First-principles data

r2SCAN predicts that Sr2InSi2 (Cmmm) has a mean Bader basin volume (Sr) of 20.4 Å³, a mean Bader basin volume (In) of 40.6 Å³ and a mean Bader basin volume (Si) of 27.6 Å³.
r2SCAN predicts that PrZr2F11 (praseodymium zirconium fluoride) (Ibam, #72) has a mean Bader basin volume (Pr) of 16.4 Å³, a mean Bader basin volume (Zr) of 9.7 Å³ and a mean Bader basin volume (F) of 15.1 Å³.